* Bi2La4Te in I4/mmm: r²SCAN+rVV10 (remark: the magnetic order is undecided) maximum atomic magnetic moment μ_max 0.15 μ_B, μ_0M 0.01 T, magnitude of the spin polarisation P at the Fermi energy 8 %, FM stabilisation energy against the most favourable competing order 1 meV per magnetic atom
* CaSn2O3 in Pnma: HSE calculated band gap 2.11 eV
* Ba2CoP2O8 in P2_1/c, compare: mixture: PBEsol against the same mixture relaxed again E(compound) − E(competing-phase mixture) in PBEsol 32 meV per atom
* CdAg2GeTe2Se2 in C2, (11-1)-oriented surface: r²SCAN surface energy 0.25 J/m^2
* SrSiO3 (strontium metasilicate) in Pm-3m, In_Si center: r²SCAN, against HSE06's band edges E_A − E_V 0.65 eV, deepest defect energy level (above the VBM or below the CBM, whichever is closer) 0.65 eV
* MgHo2Te4 in Fd-3m, H_i center: r²SCAN+rVV10, against HSE06's band edges E_f(H_i⁺, E_F = E_VBM) 1.01 eV
* CrBi8Ca8K7Cl48 in P1: HSEsol formation energy -1.78 eV/atom
* Th4Ce3O14 in C2/m: HSE total magnetic moment per atom 0.00 μ_B/atom